Formula & Symmetry & System & Theory & Remark & Result \\
\hline
GaInO$_4$Zn & P2/m, no. 10 & indium-site vacancy, Ga and Zn ordered in rows, charge 0, spin 1/2, on the In site with 6 O at a mean 2.19 Å, about C1 symmetry, nucleus: O with 1 O at 1.31 Å, 1 Zn at 2.22 Å and 1 In at 2.39 Å, 1.31 Å from the atom with the most spin & hybrid DFT (HSE06) & the state is in doubt & ¹⁷O A-tensor eigenvalue of smallest magnitude 32.9 MHz; ¹⁷O HFC principal value A$_{ii}$ (second largest in magnitude) 37.7 MHz; largest-magnitude principal value of the ¹⁷O hyperfine tensor -212 MHz; A$_{iso}$^core(¹⁷O) 68.3 MHz \\
alpha-quartz O$_2$Si & P3$_2$21, no. 154 & magnesium-fluorine pair (Mg$_{Si}$–F$_{O}$), charge 0, spin 1/2, about C1 symmetry, nucleus: F with 1 Si at 1.63 Å and 1 Mg at 1.95 Å, part of the defect, 2.98 Å from the atom with the most spin & hybrid DFT (HSE06) & HSE06, which gave the structure, may spread the hole too far; in a test radical the isotropic part was over 25% off the all-electron value & isotropic part of the fluorine-19 hyperfine coupling -2.78 MHz; anisotropic ¹⁹F hyperfine constant b (A∥ = a + 2b) 2.26 MHz \\